Simulation summary

LiTcO4·3H2O (No. 186), hole transport by HSE06 with spin–orbit coupling (remark: The holes are so heavy that they may hop rather than move in bands, which the calculation assumes) -> Seebeck coefficient at 900 K (doping 1e+18 per cm³) 888 μV/K, Seebeck coefficient at 900 K (doping 1e+19 per cm³) 689 μV/K, Seebeck coefficient at 900 K (doping 1e+20 per cm³) 490 μV/K, Seebeck coefficient at 900 K (doping 1e+21 per cm³) 290 μV/K